First-principles data

Q: What does optB88-vdW give for ZrPtS2Se2 in P-3m1, trigonal (+6.75% [1-100]/[11-20] shear strain)?
A: The density of states within about 0.4 eV of the Fermi level is 0.161 states/eV per atom.

Task: estimate the PBE result for V6As5P in P-62m (at 3 GPa).
Answer: density of states within about 0.4 eV of the Fermi level 0.667 states/eV per atom

Q: What does r2SCAN give for AuCu7In4 in P-3m1?
A: The density of states within about 0.4 eV of the Fermi level is 0.217 states/eV per atom.

Q: What does SCAN give for WSiC2 in Cm, monoclinic (biaxially strained by -2.4% in the (001) plane)?
A: The density of states within about 0.4 eV of the Fermi level is 0.306 states/eV per atom.

Task: estimate the revPBE+D3(BJ) result for Ge2Si5C5 in Cm, monoclinic (under 8 GPa pressure) (remark: doubtful: the cells may differ in a second way, such as a distortion that only some of them made, so their differences needn't come from the stated change).
Answer: density of states within about 0.4 eV of the Fermi level 0.257 states/eV per atom

Q: What does PBEsol give for In2Ga3AlP6 in Cm, monoclinic (remark: doubtful: the average over energy may be far from the value at the Fermi level itself, and can even change the other way)?
A: The density of states within about 0.4 eV of the Fermi level is 0.290 states/eV per atom.

Q: What does PBE give for LiInTaP3 in Ama2, orthorhombic?
A: The density of states within about 0.4 eV of the Fermi level is 0.340 states/eV per atom.

Task: estimate the PBEsol result for Mn2Fe2Co10NiPd in I4/mmm, tetragonal (biaxially strained by +1% in the (001) plane).
Answer: density of states within about 0.4 eV of the Fermi level 1.360 states/eV per atom, spin polarisation near the Fermi level -5.95 %, largest spin moment on one atom 2.702 μB, energy relative to the unstrained cell 1.711 meV/atom and mean in-plane stress, positive in tension 2.713 GPa

Task: estimate the revTPSS result for In3B5N8 in P3m1, trigonal.
Answer: density of states within about 0.4 eV of the Fermi level 0.250 states/eV per atom

Q: What does rev-vdW-DF2 give for Co2PBr in P-6m2, hexagonal?
A: The density of states within about 0.4 eV of the Fermi level is 0.888 states/eV per atom, the spin polarisation near the Fermi level is -40.42 % and the largest spin moment on one atom is 1.893 μB.

Q: What does LDA give for Al12PbSn in P4/mmm, tetragonal (under 6 GPa pressure) (remark: doubtful)?
A: The density of states within about 0.4 eV of the Fermi level is 0.578 states/eV per atom.

Q: What does PW91 give for HfNb3O8 in P-42m, tetragonal?
A: The density of states within about 0.4 eV of the Fermi level is 0.697 states/eV per atom.

Q: What does r2SCAN give for ZrHf3Si4 in Pc, monoclinic?
A: The density of states within about 0.4 eV of the Fermi level is 0.255 states/eV per atom and the energy relative to the Cmc21 order with 40% unlike pairs is -0.105 meV/atom.

Q: What does PBEsol give for ZrTiN2 in C2/m, monoclinic (-4.5% [001] uniaxial strain)?
A: The density of states within about 0.4 eV of the Fermi level is 0.372 states/eV per atom, the energy relative to the unstrained cell is 27.81 meV/atom and the uniaxial stress, positive in tension is -18.87 GPa.

Q: What does LDA give for ZrTiSn2Te8 in P2/m, monoclinic (biaxially strained by +0.8% in the (100) plane)?
A: The density of states within about 0.4 eV of the Fermi level is 0.582 states/eV per atom, the energy relative to the unstrained cell is 0.730 meV/atom and the mean in-plane stress, positive in tension is 0.459 GPa.

Q: What does LDA give for CoPt7Ni6 in C2/m, monoclinic (+0.5% [001] uniaxial strain)?
A: The density of states within about 0.4 eV of the Fermi level is 1.512 states/eV per atom, the spin polarisation near the Fermi level is -25.66 %, the largest spin moment on one atom is 1.766 μB, the energy relative to the unstrained cell is 0.214 meV/atom and the uniaxial stress, positive in tension is 1.127 GPa.

Task: estimate the PBEsol result for WFeCu2Sb2 in P4mm (+1.5% uniaxial strain along [110]) (remark: doubtful: the average over energy may be far from the value at the Fermi level itself, and can even change the other way).
Answer: density of states within about 0.4 eV of the Fermi level 0.724 states/eV per atom

Task: estimate the revPBE result for mu-Nb7Ni6.
Answer: density of states within about 0.4 eV of the Fermi level 0.999 states/eV per atom

Q: What does PBEsol give for W2Mo2GeSi7 in P4mm, tetragonal ((001) in-plane biaxial strain of +2.4%, no out-of-plane cell relaxation)?
A: The density of states within about 0.4 eV of the Fermi level is 0.131 states/eV per atom.

Q: What does revTPSS give for Li2Ti3NbO8 in R-3m?
A: The density of states within about 0.4 eV of the Fermi level is 0.417 states/eV per atom.

Task: estimate the PBE result for V2WMoSe8 in P-6m2, hexagonal (using the V2WMoS8 cell parameters).
Answer: density of states within about 0.4 eV of the Fermi level 0.350 states/eV per atom, spin polarisation near the Fermi level -11.73 % and largest spin moment on one atom 0.795 μB

Q: What does r2SCAN give for Hf2Ti2AlN3 in P63/mmc, hexagonal?
A: The density of states within about 0.4 eV of the Fermi level is 0.265 states/eV per atom.

Q: What does PBEsol give for Nb2ZrGeO8 in Pmm2, orthorhombic (remark: doubtful)?
A: The density of states within about 0.4 eV of the Fermi level is 0.406 states/eV per atom.

Q: What does LDA give for Mn2CoNiP2 in Pmn21, orthorhombic (biaxially strained by +4.5% in the (001) plane)?
A: The density of states within about 0.4 eV of the Fermi level is 0.652 states/eV per atom, the spin polarisation near the Fermi level is -37.66 %, the largest spin moment on one atom is 2.416 μB, the energy relative to the unstrained cell is 47.39 meV/atom and the mean in-plane stress, positive in tension is 14.81 GPa.